DFT results

| Crystal | System | Theory | Remark | Isotropic HFCC of titanium-47 [MHz] | A_dip(⁴⁷Ti) (A∥ = A_iso + 2A_dip) [MHz] |
|---|---|---|---|---|---|
| anatase titanium dioxide | Ni_{Ti}, charge +2, spin 1, about C2 symmetry, nucleus: Ti with 6 O at 1.87 to 2.37 Å, 2.37 Å from the atom with the most spin, mean of 2 alike | hybrid DFT (HSE06) | hardly checked against measurements for such a metal; a lower, rearranged state exists | 0.70 | -0.05 |